GGA-PBEsol run on CuNi3Fe2(110) (P4/mmm, no. 123), thickness t = 7.0 Å finished: work function φ = 4.78 eV
r2SCAN meta-GGA run on InNiRhMg(110) (F-43m, no. 216), thickness t = 4.4 Å finished: work function φ = 3.96 eV
HSE06 hybrid DFT run on Zn2IrTa(110) (F-43m, no. 216), thickness t = 8.7 Å finished: work function φ = 4.55 eV
vdW-DF-C09 run on Sb3Te2(11-20) (R-3m, no. 166), thickness t = 10.5 Å finished: work function φ = 4.66 eV
r2SCAN meta-GGA run on TiSe(11-20) (P-6m2, no. 187), thickness t = 10.1 Å finished: work function φ = 3.79 eV
optB86b-vdW run on Al2CuNiLa(100) (P4/nmm, no. 129), thickness t = 8.4 Å finished: work function φ = 3.87 eV
r2SCAN meta-GGA run on Ni3Ru4(001) (C2/m, no. 12), thickness t = 15.2 Å finished: work function φ = 4.69 eV
DFT-LDA run on TiSbSe4 (C2/m, no. 12), free-standing 2D crystal, 2-layer-thick film finished: work function φ = 5.65 eV